Task: estimate the dielectric-dependent range-separated hybrid r2SCAN result for a vacancy of Sb in free-standing monolayer antimonene (buckled honeycomb) (remark: such values missed their lab check).
Answer: acceptor level (0/-1) above E_v 1.79 eV, acceptor level (0/-1) below E_c 0.74 eV and ε(0/-1) vs. vacuum -3.84 eV

Q: What does LAK on r2SCAN geometries give for an O atom (bonded to 2 Ga and 1 Zn; 3.70 Å from the defect) at interstitial H (charge +1; as a hydroxyl; nearest metals Ga at 2.4 Å, In at 2.6 Å, Zn at 2.7 Å, Zn at 2.7 Å and Ga at 2.9 Å) in amorphous InGaZnO4 (cooled at 3 K/ps) (remark: such values missed their lab check; a learned potential made the glass)?
A: The oxygen-17 quadrupolar coupling C_Q is 5.48 MHz.

Task: estimate the ωB97M-V/C-PCM//B3LYP-D4 result for hydrolytic cleavage of the silicon–oxygen bond of the SiO2 model compound Si(OH)2F-OSi(OH)3 facilitated by aqueous H2SO4 (associative reaction path, 1 M etchant as a preformed complex, 3 added explicit waters) (remark: this method missed its lab check; the change with temperature is unreliable).
Answer: log10 of the Eyring rate constant per bond (s⁻¹) at 80 °C and 1 M preassociated etchant 1.2 and log10 of the Eyring rate constant per bond (s⁻¹) at 160 °C and 1 M preassociated etchant 1.1

Q: What does optB88-vdW//r2SCAN+rVV10 give for an inhibitor layer of HCOOH (bound by HCOOH → CHO2* + ½ H2) on clean (111) surface of copper (slab cell with a surface area of 1.48 nm²) (remark: r2SCAN+rVV10 missed its lab check on layers' densities and losses)?
A: The ΔE_rxn per added molecule, 4.7 → 5.4 nm⁻² is -0.65 eV, the ΔE_rxn per added molecule, 5.4 → 6.1 nm⁻² is -0.51 eV, the ΔE_rxn per added molecule, 6.1 → 6.7 nm⁻² is -0.28 eV and the ΔE_rxn per added molecule, 6.7 → 7.4 nm⁻² is 0.07 eV.

Q: What does B2GP-PLYP-D3(BJ)//ωB97X-D3(BJ) give for gaseous Ir(iPr-amd) (name: (N,N'-diisopropylacetamidinato)iridium) (remark: not checked against measurements; spin-contaminated)?
A: The electron affinity (vertical) is 0.23 eV.

Q: What does ωB97M-V//ωB97X-D3(BJ) give for the gas-phase dissociation AsCl2(NEtMe)⁻ → AsCl2⁻ + NEtMe (remark: not checked against measurements; a ground state's spin is unsure)?
A: The energy of dissociation at 0 K is 2.08 eV.

Q: What does RPBE ΔSCF on r2SCAN+rVV10 geometries give for an N atom (in N2; bonded to N, and to Co of the surface) of reacted N2O (split into N2 (on Co) and O (on Co)) on pristine cobalt (0001) substrate (adsorbed at an areal density of 1.19/nm²) (remark: not checked against measurements; other products may be lower)?
A: The N 1s core-level shift vs. N-bonded N in gaseous N2O (adsorbate-free surface work function added to the binding energy) is -3.47 eV.

Q: What does PBE0-D3(BJ)//ωB97X-D3(BJ) give for Ni⁺ production in the gas phase through e⁻ + NiCl → Ni⁺ + Cl + 2e⁻ (remark: not checked against measurements; the double hybrid and the other functionals disagree)?
A: The thermochemical reaction threshold ΔE(0 K) is 11.58 eV.